First-principles data

Compound & Space group & Case & Method & Remark & Result \\
\hline
Ti$_5$Te & Cmmm & at 12 GPa & DFT-LDA & - & density of states within about 0.2 eV of the Fermi level 1.344 states/eV per atom \\
CoNiCuSn$_2$ & P3m1 & constrained to the CoNiCuAl$_2$ lattice & LAK & - & density of states within about 0.2 eV of the Fermi level 0.440 states/eV per atom \\
SrAl$_2$SiSn & P3m1 & - & HSE & - & density of states within about 0.2 eV of the Fermi level 0.125 states/eV per atom \\
RhPdCu6 & P4/mmm & - & HSE & doubtful & density of states within about 0.2 eV of the Fermi level 0.358 states/eV per atom \\
LaPdSi & P$\bar{6}$m2 & +2.4% [1$\bar{1}$00] uniaxial strain, lateral dimensions fixed & vdW-DF-cx & doubtful: it relaxed to a cell whose proportions differ from the given one's by over 8% & density of states within about 0.2 eV of the Fermi level 0.710 states/eV per atom; mean Fermi velocity 3.746 10⁵ m/s; energy relative to the unstrained cell 5.484 meV/atom; uniaxial stress, positive in tension 3.392 GPa \\
CaLiScIn & F-43m & on the lattice of CaMgScIn & HSE & - & density of states within about 0.2 eV of the Fermi level 0.541 states/eV per atom; mean Fermi velocity 4.134 10⁵ m/s \\
Ni$_2$B & I4/mcm & (001) in-plane biaxial strain of +1% & HSE & - & density of states within about 0.2 eV of the Fermi level 0.390 states/eV per atom; energy relative to the unstrained cell 2.728 meV/atom; mean in-plane stress, positive in tension 4.667 GPa \\
BaMgAu2Zn2 & P-3m1 & - & HSE & - & density of states within about 0.2 eV of the Fermi level 0.413 states/eV per atom \\
Ag4Cd2InGa & Cmmm & - & BEEF-vdW & - & density of states within about 0.2 eV of the Fermi level 0.307 states/eV per atom \\
Mo2W5 & R-3m & on the lattice of Ta2W5 & HSE & - & density of states within about 0.2 eV of the Fermi level 0.358 states/eV per atom \\
Li$_2$MgIn & Fm$\bar{3}$m & - & GGA-PBEsol & - & density of states within about 0.2 eV of the Fermi level 0.303 states/eV per atom; mean Fermi velocity 9.999 10⁵ m/s; Drude plasma energy (mean over directions) 6.625 eV; resistivity times mean free path, ρλ (mean over directions) 11.32 10⁻¹⁶ Ω m² \\
Ir2Rh2Cu & Cm & at 5 GPa & HISS & - & density of states within about 0.2 eV of the Fermi level 0.697 states/eV per atom \\
V$_4$CrMn & P4/mmm & - & LDA (VWN) & - & density of states within about 0.2 eV of the Fermi level 0.849 states/eV per atom \\
HfZrCu$_2$ & P4mm & - & HSE & - & density of states within about 0.2 eV of the Fermi level 0.470 states/eV per atom; mean Fermi velocity 5.261 10⁵ m/s; shear modulus (Hill average) 57.16 GPa; Young's modulus (Hill average) 148.2 GPa; elastic constant C11 183.5 GPa; elastic constant C12 74.28 GPa \\
VW$_4$ & R$\bar{3}$m & - & r²SCAN & - & density of states within about 0.2 eV of the Fermi level 0.390 states/eV per atom; Drude plasma energy (mean over directions) 6.731 eV; Drude plasma energy (in the basal plane) 6.855 eV; Drude plasma energy (along c) 6.477 eV; resistivity times mean free path, ρλ (mean over directions) 9.541 10⁻¹⁶ Ω m²; resistivity times mean free path, ρλ (in the basal plane) 9.344 10⁻¹⁶ Ω m² \\
GeSn$_9$ & R3m & (0001) in-plane biaxial strain of +3% & r²SCAN & - & density of states within about 0.2 eV of the Fermi level 0.077 states/eV per atom; energy relative to the unstrained cell 17.79 meV/atom; mean in-plane stress, positive in tension 2.602 GPa \\
NbNi6Cd & P4/mmm & - & N12 & - & density of states within about 0.2 eV of the Fermi level 0.773 states/eV per atom \\
HfV$_3$P$_2$ & I4mm & - & DFT-LDA & - & density of states within about 0.2 eV of the Fermi level 0.824 states/eV per atom \\
Ca$_2$NiAuN & P4/mmm & - & GGA-PBEsol & doubtful: the average over energy may be far from the value at the Fermi level itself, and can even change the other way & density of states within about 0.2 eV of the Fermi level 0.451 states/eV per atom \\
Ti$_3$SnH & Pm$\bar{3}$m & - & r²SCAN & - & density of states within about 0.2 eV of the Fermi level 1.027 states/eV per atom; Drude plasma energy (mean over directions) 2.790 eV; resistivity times mean free path, ρλ (mean over directions) 12.84 10⁻¹⁶ Ω m² \\
Ta$_3$GaC & Cmcm & - & GGA-PBEsol & - & density of states within about 0.2 eV of the Fermi level 0.384 states/eV per atom; shear modulus (Hill average) 109.0 GPa; Young's modulus (Hill average) 282.9 GPa; Poisson's ratio (Hill average) 0.297; longitudinal speed of sound in a polycrystal 5.121 km/s; transverse speed of sound in a polycrystal 2.750 km/s \\
Pt$_2$Pd$_3$ & I4/mmm & (110) in-plane biaxial strain of +0.5% & rev-vdW-DF2 & - & density of states within about 0.2 eV of the Fermi level 1.932 states/eV per atom \\
NbVAl$_2$ & I4/mmm & - & MS2 & - & density of states within about 0.2 eV of the Fermi level 0.587 states/eV per atom; mean Fermi velocity 4.657 10⁵ m/s \\
NbRhIr$_2$ & P4/mmm & - & SG4 & - & density of states within about 0.2 eV of the Fermi level 0.412 states/eV per atom; mean Fermi velocity 6.089 10⁵ m/s; Drude plasma energy (mean over directions) 5.595 eV; Drude plasma energy (in the basal plane) 5.713 eV; Drude plasma energy (along c) 5.350 eV; resistivity times mean free path, ρλ (mean over directions) 11.14 10⁻¹⁶ Ω m² \\
Ta3NbCN3 & Pm & - & GGA-PBEsol & - & density of states within about 0.2 eV of the Fermi level 0.403 states/eV per atom; shear modulus (Hill average) 226.2 GPa; Young's modulus (Hill average) 555.8 GPa; Poisson's ratio (Hill average) 0.228; longitudinal speed of sound in a polycrystal 6.953 km/s; transverse speed of sound in a polycrystal 4.125 km/s \\
ScRh2Ni & P4/mmm & - & BEEF-vdW & - & density of states within about 0.2 eV of the Fermi level 1.186 states/eV per atom; mean Fermi velocity 3.092 10⁵ m/s; shear modulus (Hill average) 71.80 GPa; Young's modulus (Hill average) 187.9 GPa; elastic constant C11 230.2 GPa; elastic constant C12 119.0 GPa \\
Ta$_2$ZnC & R$\bar{3}$m & - & r²SCAN & - & density of states within about 0.2 eV of the Fermi level 0.246 states/eV per atom; mean Fermi velocity 4.053 10⁵ m/s; Drude plasma energy (mean over directions) 2.965 eV; Drude plasma energy (in the basal plane) 2.791 eV; Drude plasma energy (along c) 3.285 eV; resistivity times mean free path, ρλ (mean over directions) 30.54 10⁻¹⁶ Ω m² \\
Sc3In & P63/mmc & on the lattice of Ti3In & OFR2 & - & density of states within about 0.2 eV of the Fermi level 1.604 states/eV per atom \\
TiRu$_2$P$_2$ & I4/mmm & constrained to the ScRu$_2$P$_2$ lattice & HSE & - & density of states within about 0.2 eV of the Fermi level 0.419 states/eV per atom \\
SrIrZn$_2$ & R3m & -4.5% (0001) biaxial strain, out-of-plane dimension fixed & r²SCAN & - & density of states within about 0.2 eV of the Fermi level 0.382 states/eV per atom; mean Fermi velocity 4.351 10⁵ m/s; energy relative to the unstrained cell 69.63 meV/atom; mean in-plane stress, positive in tension -11.89 GPa \\
Al$_4$Sb$_3$As & R$\bar{3}$m & at 1.5 GPa & AM05 & - & density of states within about 0.2 eV of the Fermi level 0.398 states/eV per atom \\
NbMoSe$_3$Te & P3m1 & - & DFT-LDA & - & density of states within about 0.2 eV of the Fermi level 0.515 states/eV per atom \\